fergusonite YNbO4
functional: MGGAC
remark: doubtful
CBM effective mass: 1.62 m₀

Ag2InGaO4 [P2/m], (1+1) SL
functional: r2SCAN
CBM effective mass: 0.32 m₀

beta-cristobalite-type GeO2 [I-42d]
functional: LAK
CBM effective mass: 0.45 m₀

HfTiGe2O8 [I-4], (1+1) SL
functional: TASK
remark: doubtful
CBM effective mass: 7.83 m₀

CuInSeS [Pm], (2+2) SL
functional: HSE06
CBM effective mass: 0.11 m₀

LiAuP2 [Cc]
functional: N12
CBM effective mass: 0.43 m₀

Rb2Zn2AsP [P-3m1], (2+2) SL
functional: r2SCAN
CBM effective mass: 0.12 m₀

alpha-AgGaO2
functional: vdW-DF2
CBM effective mass: 0.34 m₀

Ir2Sn2SeS [Pc], 2 + 2 superlattice
functional: r2SCAN+SOC
CBM effective mass: 1.64 m₀

CsKNbVN4 [Pmm2], (2+2) SL
functional: PBEsol
CBM effective mass: 0.30 m₀

ordered Cd0.75Mg0.25Se [R3m]
functional: PBEsol
CBM effective mass: 0.08 m₀

Al2SeSBr2 [Pm]
functional: r2SCAN+D3(BJ)
CBM effective mass: 0.34 m₀